Calculated properties

Hf4InC3 (P63/mmc) by TPSS → DOS within ~0.4 eV of EF 0.215 states/eV per atom